When magnesium-site vanadium in periclase (magnesium oxide) (charge 0, spin 3/2, about Oh symmetry, nucleus: V with 6 O at 2.14 Å, part of the defect and with the most spin) is calculated with PBEsol on HSE06 geometries, the spin density integrated over the atom's Voronoi cell is 2.585 electrons. We ran PBEsol ΔSCF on r2SCAN+rVV10 geometries on a surface Al atom (bonded to 5 O, and to S of the adsorbate; 0.2 Å below the adsorbate-free surface's top heavy atom) beside intact adsorbed EtSH on bare α-Al2O3(1-102) (coverage 0.82 per nm²) (remark: its lab check passed, but had no case like this; at best metastable, as a reacted form is lower) and found that its Al 2p3/2 BE shift from the substrate signal is -0.02 eV. We ran B3LYP-D4/C-PCM with no outer waters on aqueous [NbO(C2H3O2)(OH)2(H2O)2] (distorted octahedral, singlet, ligand bound by 1 carboxyl O; ligand, in any protonation state: acetate) and found that its O-H bond distance (most positive H) is 0.971 Å, its zero-point vibrational energy is 339.2 kJ mol⁻¹ and its ligancy of Nb is 6. When the band of the Hf-O stretch of OH bonded to two Hf (one mode per cell) at the reacting site after the step O-H* + MoO2Cl2 → O-MoO2Cl* + HCl on amorphous HfO$_{2}$ surface carrying 6.7 × 10¹⁴ OH/cm² (lateral cell size 1.2 nm²) is calculated with PBEsol (remark: not checked against measurements; one small patch, and a learned potential made the glass; the product may have lower forms; less sure, as it couples to atoms that were held), the I$_{IR}$ per cell (E ⊥ surface) is 9.6 km/mol.